Calculated properties

Formula; Symmetry; Case; Theory; Separation between the titanium atom and each of its 2 nearest oxygen atoms [Å]; Spring constant along the Ti–O axis for each of the 2 nearest O atoms [eV/Å²]; d(Ti–O) for the 3rd–6th nearest O atoms [Å]; Ti–O bond-stretching force constant k (3rd–6th closest O atoms) [eV/Å²]
MgO; Fm-3m; Ti on Mg's site, charge +1, 1 unpaired electron; DFT (r2SCAN); 2.02; 4.4; 2.09; 4.5